According to r2SCAN meta-GGA, Ag3PTe2S2 (Pc) has a mean distance from S to its nearest neighbour of 2.051 Å and a mean distance from Te to its nearest neighbour of 2.502 Å.

According to HSE06 hybrid DFT, Ta2BaSe3S3 (Cm) has a mean distance from S to its nearest neighbour of 2.404 Å and a mean distance from Se to its nearest neighbour of 2.395 Å.

According to HSE06 hybrid DFT, Cs2CaZn2Se2S2 (C2/m) has a mean distance from S to its nearest neighbour of 2.433 Å and a mean distance from Se to its nearest neighbour of 2.410 Å.

According to DFT (PBEsol), ZnAgPS3O (P1) has a mean distance from S to its nearest neighbour of 2.062 Å.

At the HSE06+D3 level, GaAgP2S6 (C2) shows a mean distance from S to its nearest neighbour of 2.022 Å.

At the r2SCAN meta-GGA level, ordered AgCNTe0.75S0.25 (Pm) shows a mean distance from S to its nearest neighbour of 1.650 Å and a mean distance from Te to its nearest neighbour of 2.033 Å.

According to HSE06 hybrid DFT, Cs6P2Se5S (Cm) has a mean distance from S to its nearest neighbour of 2.087 Å and a mean distance from Se to its nearest neighbour of 2.271 Å.

According to DFT (PBEsol), BaS2 (C2/c) has a mean distance from S to its nearest neighbour of 2.114 Å.

According to r²SCAN+rVV10, ordered SnGeSe1.75S1.25 (P1) has a mean distance from S to its nearest neighbour of 2.228 Å.

According to r²SCAN+D3(BJ), ordered Sb2AsTe0.5S1.5 (Cm) has a mean distance from S to its nearest neighbour of 2.455 Å and a mean distance from Te to its nearest neighbour of 2.829 Å.

According to r²SCAN+D3(BJ), Sb2AsS2 (C2/m) has a mean distance from S to its nearest neighbour of 2.470 Å.

According to r²SCAN+D3(BJ), ordered InGaTe2.5S0.5 (Cm) has a mean distance from S to its nearest neighbour of 2.428 Å and a mean distance from Te to its nearest neighbour of 2.620 Å.

According to HSE06 hybrid DFT, ordered LaSe0.75S1.25 (P1) has a mean distance from S to its nearest neighbour of 2.655 Å.

At the HSE06 hybrid DFT level, Na8Mo2N4S3O (P1) shows a mean distance from S to its nearest neighbour of 2.350 Å.

At the DFT (PBEsol) level, ordered Zn0.5Hg0.5Se0.125S0.125Te0.75 (Cm) shows a mean distance from S to its nearest neighbour of 2.313 Å and a mean distance from Se to its nearest neighbour of 2.428 Å.

At the HSE06 hybrid DFT level, ordered LaSe1.75S0.25 (P1) shows a mean distance from S to its nearest neighbour of 2.941 Å.

At the r2SCAN meta-GGA level, RhLa2CaS4O2 (P-1) shows a mean distance from S to its nearest neighbour of 2.382 Å.